DFT results

## Zr3SnO8 (I-42m, #121)
DFT-r2SCAN results
highest Gamma-point phonon wavenumber of the calculated cell: 716.9 1/cm

## ordered Ge0.1Si0.9 (R3m, #160)
DFT (LDA) results
computed largest gap near EF: 0.450 eV
computed gap between the highest occupied and lowest unoccupied levels: 0.450 eV

## TiNbSi4 (F222, #22), (110) face, 6.2 Å slab
DFT-PBE results
specific surface energy: 2.38 J m-2

## indium monotelluride (InTe) (Fm-3m, #225)
DFT-r2SCAN results
B0: 46 GPa
experiment: bulk modulus = 69.7 GPa (6-coordinate)

## β-Ga2Se3 (Cc), (010) surface, 5.8 Å film
HSE06@PBE results
computed lowest direct band-gap energy E_dir: 2.542 eV
experiment: bulk Ga2Se3 (β, Cc): band gap = 1.98 eV (300 K, electrical)

## WMo3N2 (Imm2), (100) surface, 4.2 Å film
DFT-PBE results
remark: doubtful: it includes the strain energy of another functional's geometry
specific surface energy: 2.04 J m-2

## ZrTaC2 (R-3m)
DFT-PBEsol results
E_form: -0.85 eV/atom

## rock-salt SrS (Fm-3m)
DFT-r2SCAN results
computed lowest direct band-gap energy E_dir: 3.384 eV
experiment: smallest direct gap = 4.83 eV (NaCl structure, 2 K, at X)

## sulfur (S) (P3121, #152), neutral O interstitial defect, pure-element reservoirs, 24-atom supercell
DFT-PBEsol results
defect formation enthalpy ΔHf: -1.09 eV

## FeCo2Pt3 (C2/m, #12), (010) face, 5.7 Å slab
DFT-PBE results
density of states N(E) averaged over approximately EF ± 0.2 eV: 1.232 states/eV per atom
spin polarization around the Fermi energy: -67.92 %
maximum spin magnetic moment on a single atom: 3.215 μB

## ordered Zr0.5Ti0.5Si2 (Amm2, #38), (010) face, 5.4 Å slab
DFT-PBE results
work function Φ: 4.37 eV

## ordered Ti0.5Zr0.5Te2 (P2/m, #10)
RPBE results
remark: doubtful: the k-mesh, or the interpolation on it, may be too coarse
density of states N(E) averaged over approximately EF ± 0.2 eV: 0.360 states/eV per atom